First-principles data

1. Si (space group Fd-3m), ordered alloy with Ge on 1 of 8 Si sites, neutral Si7Ge cell of symmetry P-43m, in shear on (111) along [11-2], other stresses relaxed: RPBE true shear stress τ at γ = 1.4% 0.73 GPa, true shear stress τ at γ = 3.5% 1.78 GPa, true shear stress τ at γ = 7% 3.36 GPa, true shear stress τ at γ = 10.5% 4.69 GPa, true shear stress τ at γ = 14% 5.74 GPa, true shear stress τ at γ = 17.5% 6.48 GPa
2. otherwise hydrogen-terminated Ge(110) surface, band of the Ge-Si stretch of SiH2 bonded to C and Ge (one mode per cell) at the reacting site after the step SiH3CH3(g) → SiH2CH3* + H* (at two bonded surface atoms (bare Ge and bare Ge)), cell area 1.4 nm²: GGA-PBEsol (remark: not checked against measurements; the product may have lower forms) infrared intensity per cell for polarization perpendicular to the surface 0.0 km/mol
3. the aqueous cleavage of the Ge-Ge bond of GeH(GeH3)F-GeH3 (a cluster model of germanium) by OH⁻, 3 further explicit waters, etchant at 1 mol/L, associative path: PBE0-D3(BJ)/SMD//B3LYP-D4 (remark: this method missed its lab check) relative Gibbs energy of the pre-reactive complex (25 °C, separated reactants as zero) 26.2 kJ/mol, free-energy difference at 25 °C (first intermediate, an adduct, minus separated reactants) 4.0 kJ/mol, free energy of intermediate 2, with the bond cleaved and a new group on the centre, relative to the isolated reactants at 25 °C 61.0 kJ/mol, ΔG(TS3, H transfer) vs. separated reactants at 25 °C 80.6 kJ/mol, Gibbs free energy change from the separated reactants to the product complex at 25 °C 6.5 kJ/mol
4. SiC (space group F-43m), slip by 1/6[11-2] on (111), in the glide set, with 10×10²⁰ free holes per cm³: r²SCAN slip vector magnitude 1.778 angstrom
5. complex of one oxygen vacancy and 2 hydrogen atoms near the a-SiO2/a-InGaZnO4 interface, a-InGaZnO4 side of interface 1, d = 2.2 Å: HISS (remark: one site in one model; a lower structure may be missing; the passivant doesn't stay bonded at the defect; not checked against measurements) Eb relative to 2 free H atoms (positive if bound), at fixed charge q = +2 5.25 eV
6. amorphous ternary oxide containing gallium and zinc in a mole ratio of 1 to 5, O atom (bonded to 4 Zn; 3.53 Å from the defect) at an O vacancy (charge +2; the missing O was bonded to 4 Zn; nearest metals Zn at 2.4 Å, Zn at 2.5 Å, Zn at 2.5 Å, Zn at 2.7 Å and Zn at 3.6 Å): LAK on r2SCAN geometries (remark: such values missed their lab check; a learned potential made the glass) C_Q(¹⁷O) 2.41 MHz
7. a-Si3N4 with an areal density of 4.3 per nm² for NH2 and 4.3 per nm² for NH, reaction N-H* + Hf(NEtMe)4 → N-Hf(NEtMe)3* + HNEtMe (Hf(NEtMe)4 = tetrakis(ethylmethylamido)hafnium) at a full inhibitor layer of acetylacetone (enol) (bound by Hacac + NH2* → C5H7O2* + NH3; 3.4 per nm²), 1.16 nm² supercell: optB88-vdW//r2SCAN+rVV10 (remark: not checked against measurements; from a constrained structure, not a true saddle; its edge-sharing tetrahedra may be unusually reactive; one patch of a glass that a learned potential made; the slab has a lower form) TS energy relative to separated reactants 6.71 eV, reaction barrier from the adsorbed state 7.82 eV, transition-state energy difference between the inhibited and uninhibited surfaces (inhibited − uninhibited, each at its best site) 7.66 eV
8. V_O in TiN(001)/a-SiO2/TiN(001) with 1.7 additional O/nm², interface 2, 1.9 Å from the electrode's outermost plane, site bonded to 1 Si and 1 Ti, 8.6×10¹³ /cm²: LAK (remark: one site in one model; only its sign was checked against measurements) Δφbn (positive if EWF rises) 0.21 eV
9. 4H-SiC:Ga (P63mc, [Ga] = 1.3×10²¹ cm⁻³, 2.78% of Si sites), uncharged dopants in a regular array, each on a hexagonal site next to 4 carbon atoms, r2SCAN lattice as before doping, 3m symmetry at the dopant, SOC ignored: TASK on r2SCAN geometries (remark: not checked against measurements; another form is close in energy, and other methods may prefer it) distance of the Fermi level below the top of the valence band when as many holes are added to the undoped host's rigid bands 0.204 eV, DOS(EF) of the pristine host under equivalent rigid-band hole doping 9.8e+21 per eV per cm³
10. wurtzite AlN:Ge with 6.25% cation-site substitution and 2.08% of cation sites vacant for charge compensation, stress-free, one Al44Ge3N48 SQS, homogeneous ferroelectric reversal along the path through the layered-hexagonal nonpolar reference: r²SCAN (remark: the same calculation in r2SCAN+rVV10 missed its lab check; real films switch at far lower fields) Ec,int from the path's maximum slope, forward direction 31.9 MV/cm, intrinsic switching field from the maximum slope of the energy path, backward 31.7 MV/cm
11. clean W(110) surface after uptake of 7.1 Cl atoms/nm², reaction Cl(g) → Cl(surface), 0.85 nm² surface cell: rev-vdW-DF2//r2SCAN+rVV10 (remark: r2SCAN+rVV10 missed its lab check) mean differential reaction energy over the range from zero to this coverage -4.10 eV
12. Mo (molybdenum) (space group Im-3m), (110) equi-biaxial tensile straining with free Poisson relaxation perpendicular to the plane: r²SCAN change in volume when biaxially strained by 10% 9.2 %, change in volume when biaxially strained by 11% 9.3 %, change in volume when biaxially strained by 12% 9.4 %
13. sinoite (disilicon dinitride oxide), cadmium atom occupying a silicon lattice site (CdSi): r²SCAN (remark: this charge state isn't settled) distance between Cd and its nearest neighbor O in the +4 charge state 2.25 angstrom, distance of the Cd atom from the lattice site, charge +4 2.94 angstrom, distance between Cd and its nearest neighbor O in the +2 charge state 2.11 angstrom, distance of the Cd atom from the lattice site, charge +2 2.13 angstrom, distance between Cd and its nearest neighbor O in the -1 charge state 2.01 angstrom, distance of the Cd atom from the lattice site, charge -1 0.45 angstrom
14. diamond (carbon), germanium on a lattice site (GeC), lowest-energy configuration for each charge state: r²SCAN V_rel (q = 0) 11.0 Å3, slope of the defect formation energy versus biaxial strain in the (001) plane (tensile positive) for charge state 0 -555 meV/%, strain derivative of the defect formation energy under uniaxial tension along [110], charge state 0 -274 meV/%
15. Ru(EtCp)2 adsorbed on bare TiN(100), molecular adsorption, coverage 0.86 nm⁻²: vdW-DF2 (remark: the same calculation in r2SCAN+rVV10 missed its lab check) adsorption energy, negative when adsorption is favourable -0.75 eV
16. TaOCl + O⁻ channel of DEA to gaseous TaO2Cl: CCSD(T)//ωB97X-D3(BJ) (remark: not checked against measurements; a ground state's spin is unsure; lacks the spin-orbit correction) thermochemical threshold at 0 K 5.61 eV
17. nitrogen-doped polar orthorhombic ZrO2 (space group Pca2_1), N on 3.12% of anion sites, compensating V_O on 1.56% of O sites, zero stress, Zr32O61N2 supercell, homogeneous switching with the polar and spacer layers exchanging roles: r2SCAN+rVV10 (remark: not checked against measurements) ferroelectric switching barrier 49.1 meV per formula unit, total energy change on polarization reversal with the dopant configuration frozen 32.7 meV per formula unit, Ps = ΔP/2 along the c axis 50.7 μC/cm²
18. zincblende boron nitride, interstitial tantalum atom (Ta_i): HSE (remark: a lower state may be missing; spin-orbit coupling matters here, and is left out; less sure for a partly filled d or f shell; the host's gap may be too narrow; the guest may have taken a host atom's site; this method missed its lab check) transition level (+3/+4) above Ev 0.97 eV, transition level (+3/+4) below Ec 4.82 eV
19. Σ59 (7-13)[11-2] symmetric tilt grain boundary in CsCl-type RhAl: r²SCAN (remark: not checked against measurements) work of separation 3.13 J/m²
20. aqueous cleavage of the Si-O bond of Si(OH)3-OB(OH)3⁻ (a cluster model of borosilicate glass) by water, microsolvated by 3 additional waters, in pure water, associative channel, not the lowest located: ωB97M-V/SMD//B3LYP-D4 (remark: this method missed its lab check) ΔG‡ at 25 °C (maximum rise in G from the reactants or any prior minimum) 113.9 kJ/mol
21. SiH3F* dissociation to SiH2F* + H* on Si-terminated RhSi(011), a MnP-type structure indexed with b < a < c: r2SCAN+rVV10//rev-vdW-DF2 (remark: the same calculation in rev-vdW-DF2 missed its lab check; no saddle was found on the path) activation energy along the proposed path, from the adsorbed reactant 0.43 eV, E_max(proposed path) − E(gas-phase reactant) -0.45 eV
22. reaction Ru(CH3)Cp(CO)2(g) → Ru(s) + 5 C(s) + CO2(g) + 2 CH4(g): r2SCAN+rVV10//rev-vdW-DF2 (remark: this method missed its lab check, putting depositions too far uphill) reaction energy (electronic) -3.68 eV, Gibbs free energy of reaction at 200 °C and 1 bar partial pressure of each gas -4.64 eV, Gibbs free energy of reaction at 300 °C and 1 bar partial pressure of each gas -4.83 eV, Gibbs free energy of reaction at 400 °C and 1 bar partial pressure of each gas -5.00 eV
23. 2H-tungsten diselenide (space group P63/mmc), nitrogen atom occupying a selenium lattice site next to an interstitial hydrogen atom (N_Se–H_i), 2H polytype, at the measured lattice, charge 0, atom: N with 1 H at 1.02 Å and 3 W at 2.10 Å, part of the defect: r2SCAN ΔSCF (remark: such values missed their lab check) N 1s XPS chemical shift vs. N on the Se site (q = -1) 1.87 eV, N 1s initial-state CLS vs. N_Se (q = -1) 1.31 eV, final-state component of the N 1s CLS (vs. N_Se with q = -1) 0.56 eV
24. the reaction cyclo[CH(SiI3)CHCHCHCH]* → (Cp)* + SiI3* on Ni/Si-terminated NiSi(111): rev-vdW-DF2 stretched Si-C bond length in the TS geometry (bond breaking) 2.33 angstrom, imaginary frequency of the transition state (magnitude, rigid slab) 121 cm^-1, net adsorbate charge at the transition state from Bader analysis -2.08 e, ZPE difference between transition state and initial state -0.05 eV
25. La–Si co-doped polar o-phase Hf0.5Zr0.5O2 (Pca2_1) with La on 6.25% and Si on 3.12% of cation sites, compensated by vacancies on 1.56% of O sites, fully relaxed, one Zr15Hf14La2SiO63 SQS, uniform shift-across (SA) switching path through Pbcm, O passing through the cation planes: r2SCAN+rVV10 (remark: includes an atom's hop to another site) saddle-point volume per cation site 33.65 Å3, calculated Eg (at the transition state) 4.21 eV
26. InAs (indium arsenide) (space group F-43m), (111) ISF, free-hole density of 10×10²⁰ /cm³: HSE06 on r2SCAN geometries (remark: not checked against measurements; the cell has little or no gap) planar fault energy 25.6 mJ/m²
27. the reaction Ir(MeCp)(chd)* + O* → Ir(cyclo[C(CH2)CHCHCHCH])(chd)* + OH* on Ir(111), chd: 1,3-cyclohexadiene: harmonic transition-state theory on RPBE//rev-vdW-DF2 common logarithm of the rate constant of the forward reaction in s⁻¹ per site, at 200 °C and unit coverages 2.2, common logarithm of the rate constant of the forward reaction in s⁻¹ per site, at 300 °C and unit coverages 4.1, common logarithm of the rate constant of the forward reaction in s⁻¹ per site, at 400 °C and unit coverages 5.4, log10 of the site-normalized backward rate constant in s⁻¹ at unit coverages, 300 °C -7.7
28. CH3CHOH(a) → CH2CHOH(a) + H(a) on the Co(0001) facet: harmonic transition-state theory on rev-vdW-DF2 (remark: this method missed its lab check on barriers) base-10 logarithm of the forward reaction rate constant in s⁻¹ at 200 °C 10.5, base-10 logarithm of the forward reaction rate constant in s⁻¹ at 300 °C 10.9, base-10 logarithm of the forward reaction rate constant in s⁻¹ at 400 °C 11.2, log10 of the site-normalized backward rate constant in s⁻¹ at unit coverages, 300 °C 6.8
29. Ag2 Na1 (space group Fd-3m), r2SCAN-optimized geometry: PBEsol + Boltzmann transport with a constant mean free path (remark: the same calculation in r2SCAN missed its lab check) Hall carrier concentration nH at 295 K (from the magnitude of the mean RH) 3.62 ×10²² cm⁻³, Hall mobility per nm of mean free path at 295 K 1.24 cm² V⁻¹ s⁻¹
30. HO2 + H⁻ channel of DEA to gaseous H2O2, parent molecule: hydrogen peroxide: r2SCAN-D4//ωB97X-D3(BJ) (remark: not checked against measurements) thermochemical threshold at 0 K 2.73 eV
31. WC (tungsten carbide) (space group P-6m2), oxygen trapped by the tungsten vacancy: PBEsol on rescaled r2SCAN geometries (remark: not checked against measurements) log10 of the vacancy-to-host-atom ratio at which half of the oxygen is trapped at 100 °C -61.9, log10 of the vacancy-to-host-atom ratio at which half of the oxygen is trapped at 400 °C -35.0, log10 of the vacancy-to-host-atom ratio at which half of the oxygen is trapped at 800 °C -22.5
32. Ni_Si substitutional defect at the Σ5 (210)[001] symmetric tilt GB in NiSi2 (fluorite), one antisite atom per 1.30 nm²: RPBE (remark: not checked against measurements) lowest segregation energy, referenced to a substitutional site in bulk NiSi2 (negative values favour segregation) -0.35 eV